- reaction C2HF(g) + e⁻ → C2H⁺(g) + F⁻(g) + e⁻, parent molecule: fluoroacetylene: r²SCAN-D4//ωB97X-D3(BJ) (remark: not checked against measurements) thermochemical threshold at 0 K 13.59 eV
- Mo(NMe2)4 adsorbed on hydroxylated α-Al2O3(0001), with 15.3 bridging OH per nm², associative (non-dissociative) adsorption at 0.73 nm⁻²: RPBE-D3//r²SCAN+rVV10 (remark: not checked against measurements) adsorption energy, defined as E(adsorbate/surface) − E(surface) − E(free adsorbate) -0.86 eV
- beta-trisilicon tetranitride, complex of substitutional Ge on the Si site and substitutional C on the Si site, charge +1, C1 symmetry, local vibrational mode: the 2nd highest of 2: PBEsol at r²SCAN's lattice harmonic wavenumber 1233 cm^-1
- bare W(110) slab, reaction Mo(MeCp)(CO)2(NO) → O* + C8H7MoNO2* (Mo(MeCp)(CO)2(NO) = dicarbonyl(methylcyclopentadienyl)(nitrosyl)molybdenum) at a full inhibitor layer of aniline (bound by aniline → C6H6N* + ½ H2; 2.0 per nm²), 10 Pa gas pressure, 1.48 nm² cell: transition-state theory on optB88-vdW//r²SCAN+rVV10 (remark: not checked against measurements; an upper limit; with estimated vibrations) log10 of the probability of reaction per gas-surface collision at 250 °C 0.0
- amorphous carbon-doped silicon oxide (SiCOH) with a methyl/Si molar ratio of unity (represented by Si22C22O33H66), one Ar atom, energetically preferred site in one glass model, centered 2.66 Å from the nearest atom of the unperturbed network, closest approach Ar–H at 2.77 Å: r²SCAN+rVV10 (remark: not checked against measurements; the glass is a bond-switching model) dissolution energy (referenced to the free gas, negative if favorable) -0.22 eV, zero-point correction to the dissolution energy 0.01 eV
- Si(111) with every top Si atom bearing a single H, etch step (*Si)3SiH + HF(g) → (*Si)2SiHF + *SiH (HF breaking the Si-Si back bond), 1.15 nm² surface cell: RPBE//r²SCAN+rVV10 (remark: r2SCAN+rVV10 missed its lab check on barriers) intrinsic activation energy (relative to the adsorbed reactant) 1.95 eV, apparent activation barrier relative to the separated reactants 1.98 eV, E_b,rev 1.81 eV
- cubic diamond (carbon), substitutional Cl, lowest-energy configuration for each charge state: DFT-HSE06 hydrostatic strain-induced shift in formation energy for charge state q = -1 at ΔV/V = -1.5%, with E_F at the valence band maximum 538 meV, hydrostatic strain-induced shift in formation energy for charge state q = -1 at ΔV/V = +1.5%, with E_F at the valence band maximum -531 meV, change in defect formation energy at -2% biaxial strain in the (001) plane, most favorable orientation, charge state -1, Fermi level at the VBM 928 meV, change in defect formation energy at +2% biaxial strain in the (001) plane, most favorable orientation, charge state -1, Fermi level at the VBM -1807 meV, change in defect formation energy at -1% strain under uniaxial stress along [110] for charge state -1, most favorable orientation, Fermi level at the VBM 117 meV, change in defect formation energy at +1% strain under uniaxial stress along [110] for charge state -1, most favorable orientation, Fermi level at the VBM -650 meV
- the reaction Ru(CH2C(CH)CH2)* → Ru* + CH2C(CH)CH2* on Ru(10-15): r²SCAN+rVV10//rev-vdW-DF2 (remark: this method puts whole depositions too far uphill) reaction energy at infinite separation of the adsorbed species -0.20 eV
- intermetallic ReBe2 in P6_3/mmc: DFT-HSE06 (remark: not checked against measurements) G/A (ballistic) across (0001) 0.876 ×10¹⁵ S/m², G/A (ballistic) across (10-10) 0.715 ×10¹⁵ S/m², G/A (ballistic) across (11-20) 0.716 ×10¹⁵ S/m², G/A (ballistic) across (10-11) 0.773 ×10¹⁵ S/m², orientation-averaged ballistic conductance per unit area 0.791 ×10¹⁵ S/m²
- free pair of neutral vanadium and chromium atoms, lowest-energy state found, with respect to the isolated atoms: scalar-relativistic ωB97M-V (remark: not checked against measurements) E_int at R = 0.5 Å 1029.1 eV, E_int at R = 0.6 Å 526.5 eV, E_int at R = 0.7 Å 277.6 eV, E_int at R = 0.8 Å 151.8 eV, E_int at R = 0.9 Å 85.59 eV, E_int at R = 1 Å 48.43 eV
- iridium (Ir) in Fm-3m, O interstitial at the 1/2⟨110⟩ edge dislocation, slip vector 1/2⟨110⟩ on (111), line sense along ⟨112⟩, one defect per 9.4 Å of dislocation length: DFT-PBEsol O nearest-neighbour distance at the dislocation core 1.99 angstrom, q_Löwdin(O) at the dislocation core -0.63 e, distance of the lowest-energy site from the dislocation core centre 3.4 angstrom, excess Voronoi volume of the lowest-energy site, evaluated in the undecorated dislocation core 5.7 %
- Sn-substituted perovskite BaTiO3 (1 Sn on Ti sites per 8 formula units), R3m, stress-free, axes a_pc ≤ b_pc ≤ c_pc: DFT (LDA) (remark: not checked against measurements; the cell is polar, so this may be a frozen ferroelectric's response; includes local shifts around the defects) ionic polarization P_ion (nominal charges) 15.7 μC/cm²
- α-NbPd3: RPBE a-axis lattice constant 3.958 angstrom, lattice parameter c 8.135 angstrom; vs experiment: a = 3.895, c = 7.913 Å (D022)
- α-quartz SiO2 in P3221, interstitial O next to interstitial O, charge +1, C1 but nearly C2 symmetry, atom: the other of the defect's two O, with 1 O as neighbours: DFT-r2SCAN largest eigenvalue of the on-site force-constant matrix (all other atoms held fixed) 86.6 eV/Å², middle eigenvalue of the on-site force-constant matrix with all other atoms held fixed 10.5 eV/Å², on-site force constant along the softest direction (all other atoms fixed) 2.65 eV/Å²
- amorphous phase of In-Ga-Zn-O with 10:1:1 cation stoichiometry, O atom (neighbours Zn at 1.99 Å (which has 5 O), In at 2.00 Å (5 O), In at 2.05 Å (5 O)), sample 2, generated by quenching, no defect introduced, smeared by 1 eV, energy axis anchored to the peak position measured for ZnO: LAK with a full core hole on r²SCAN geometries (remark: not checked against measurements; a learned potential made the glass) maximum cross-section σ_max of the 1st of 5 O K-edge absorption peaks 0.69 Mb, O K-edge absorption cross section at the 2nd of 5 peaks 0.68 Mb, peak absorption cross section σ_peak at the oxygen K edge (3rd peak out of 5) 0.62 Mb, cross section at the 4th of 5 maxima in the O K-edge XANES 0.66 Mb, cross section at the 5th of 5 maxima in the O K-edge XANES 0.57 Mb
- SiH adsorbed on Si-terminated Mo3Si(110): RPBE//rev-vdW-DF2 (remark: the same calculation in rev-vdW-DF2 missed its lab check; some starts fell apart, so it may be short-lived) E_f (vs. SiH4(g), H2(g)) -0.39 eV
- ZrO2 + 6.25 at.% Si (cation basis), orthorhombic Pbca, antipolar, film constrained in plane to the (111) net of the polar phase, biaxially strained by +3%, own lowest-energy orientation, alloy modeled by one Zr30Si2O64 SQS: r²SCAN+rVV10 average Bader charge per Si atom 3.28 e, average Bader charge per Zr atom 2.69 e, average Bader charge per O atom -1.36 e
- bond-breaking step that turns adsorbed Al(CH3)I into adsorbed Al(CH3) plus iodine adatom on Al/Sc-terminated Al3Sc(111): optB88-vdW//rev-vdW-DF2 (remark: this method puts whole depositions too far uphill) reaction energy at infinite separation of the adsorbed species -0.11 eV
- gas-phase DEA process e⁻ + Hf(OH) → Hf + OH⁻: r²SCAN-D4//ωB97X-D3(BJ) (remark: not checked against measurements; an atom's spin-orbit lowering may be too small) thermochemical threshold at 0 K 4.01 eV
- gas-phase dissociative electron attachment e⁻ + SnMe4 → SnMe3 + CH3⁻: PBE0-D3(BJ)//ωB97X-D3(BJ) (remark: not checked against measurements) thermochemical threshold at 0 K 2.97 eV
- amorphous Si2N2O slab bearing NH2 (1.7 nm⁻²), OH (3.4 nm⁻²) and NH (3.4 nm⁻²), aniline adsorbed, 1.18 nm² supercell: r²SCAN+rVV10 (remark: one patch of a glass that a learned potential made; the slab has a lower form) adsorption-induced dipole moment per cell, positive if its positive end points away from the surface -0.09 e Å, zero-point correction to the adsorption energy, ΔE_ZPE 0.04 eV, harmonic-limit adsorption entropy at 250 °C, 1 bar -173 J/(mol K)
- monoclinic hafnium dioxide, Ni interstitial, defects of charge +2 at 1×10²⁰ cm⁻³, no scattering by free electrons or holes, mean over crystal directions: r²SCAN + T-matrix and Boltzmann transport (remark: this method missed its lab check on dopants that give free carriers; the defect's scattering is probably a little low; the host's anharmonic force constants fit less well than usual) lattice thermal conductivity κ_L at room temperature with the defect modeled as a massless force-constant perturbation 11.3 W m-1 K-1
- (Ca, Ta) co-doped monoclinic ZrO2 (P21/c) with 3.12% Ca and 6.25% Ta on the cation sites, zero external stress, random alloy modelled by one Zr29Ta2CaO64 SQS: DFT-r2SCAN (remark: not checked against measurements) average ion-clamped dielectric constant ε_∞ 4.86
- an extra Mo atom in hydrogenated amorphous carbon (a-C:H) with 36% H, charge 0, mean over cells' lowest sites: HSE06 on r²SCAN geometries (remark: not checked against measurements; the glass is a bond-switching model; an electronic state is unsure) insertion energy relative to an isolated Mo atom -2.94 eV
- am-InGaZnO4 with a surface OH concentration of 6.9 per nm², Ga atom (bonded to 3 C, and to O of the surface) of intact adsorbed GaMe3, θ = 0.86 nm⁻²: HSE06 ΔSCF on r²SCAN+rVV10 geometries (remark: its lab check passed, but had no case like this; one small patch, and a learned potential made the glass; the surface is metastable, as it has a lower form; at best metastable, as a reacted form is lower) E_B(Ga 2p3/2) − E_B(substrate Ga 2p3/2) -0.74 eV
- reaction W(C6H6)* → W(cyclo[CCHCHCHCHCH])* + H* on Si-terminated tetragonal WSi2(112): harmonic transition-state theory on rev-vdW-DF2 (remark: this method missed its lab check on barriers) decadic logarithm of the forward rate coefficient in s⁻¹ at 200 °C -4.2, decadic logarithm of the forward rate coefficient in s⁻¹ at 300 °C -1.1, decadic logarithm of the forward rate coefficient in s⁻¹ at 400 °C 1.0, log10 of the reverse rate constant in s⁻¹ at 300 °C, per site at unit coverages -3.9
- Cl in place of Co at the Σ = 5 (310) symmetric tilt grain boundary (tilt axis [001]) in fluorite CoSi2, Co-site substitution, d = 2.0 Å from the GB plane, GB area per solute 0.89 nm²: DFT-r2SCAN (remark: not checked against measurements) E_seg vs. substitutional solute in bulk CoSi2 (E_seg < 0: segregation favored) -0.44 eV
- hafnium zirconate (HfZrO4) in Pc, complex of a native O interstitial and a native O interstitial, polar orthorhombic phase, alternating Hf/Zr (001) layers, charge state 0, O site coordinated by 2 Zr (2.04–2.16 Å) and 1 Hf (2.13 Å): DFT-r2SCAN (remark: such values missed their lab check, which had only other elements; the frozen core may make Hf's shifts 10 to 20% too large) Hf 4f XPS binding energy shift from the pristine host (initial-state approximation, one atom 2.9 Å away from the defect center) 0.07 eV, Hf 4f XPS binding energy shift from the pristine host (initial-state approximation, one atom 3.4 Å away from the defect center) 0.06 eV
- aqueous cleavage of the Si-N bond of Si(OH)2-NH in the ring Si(OH)2NH(SiH2NH)2 (a cluster model of silicon nitride) by F⁻, 3 extra explicit H2O, [etchant] = 1 M, associative pathway: LC-ωPBE-D3(BJ)/SMD//B3LYP-D4 (remark: this method missed its lab check; the change with temperature is unreliable; ωB97M-V's Si-N barriers are far below those from measured etch rates) log10 of the Eyring rate constant per bond (s⁻¹) at 80 °C and 1 M etchant 0.3
- first transition structure for hydrolytic Si–N bond scission aided by H3PO4 in Si(CH3)2(NH2)-NHSiH3 (a molecular model of SiCN) in aqueous medium, 3 further explicit waters, etchant at 1 mol/L, associative path; at this point: Si-O forms: ωB97M-V/SMD//B3LYP-D4 Wiberg bond order (WBO) of the silicon–nitrogen bond to the leaving group 0.79, net atomic charge of the silicon centre from intrinsic atomic orbitals 1.56 e, net atomic charge of the leaving N from IAO population analysis -1.15 e, WBI of the forming Si–O bond 0.18
- [MnCl2(OH)(H2O)]- in aqueous media, tetrahedral, sextet: ωB97M-V/SMD//B3LYP-D4 with no outer waters WBI of the Mn-Cl bond 0.33, Mn–hydroxido Wiberg BO 0.35, Mn–OH2 Wiberg bond index 0.14
- HfO2/Si(001), O atom (bonded to 3 Hf at 2.10 to 2.14 Å; 3.4 Å from the defect's centre; 2.3 Å into the amorphous HfO2 from the interface) at a Si dangling bond (backed by three Si) with P in place of the Si (charge 0; 0.5 Å into the Si from the interface) in a stack: DFT-HSE06 (remark: one small model of the interface) IAO atomic charge of oxygen in the electronic ground state -0.81 e